According to DFT-r2SCAN, an O atom (bonded to 1 Ga and 2 Zn; 2.62 Å from the defect) at an O vacancy holding one H (charge +1; as H on metal; the missing O was bonded to 1 In, 1 Ga and 2 Zn; nearest metals Zn at 2.1 Å, Ga at 2.1 Å, In at 2.1 Å, Zn at 2.3 Å and Zn at 3.3 Å) in a-InGaZnO4 (remark: not checked against measurements; a learned potential made the glass; without the cell's charged background, about 0.2 eV higher per unit of positive charge; with the core hole its sign may differ) has an O 1s binding energy shift in the initial-state approximation, relative to the O mean in the pristine film of -0.67 eV and an O 1s binding energy shift in the initial-state approximation, relative to the same atom without the defect of 0.07 eV.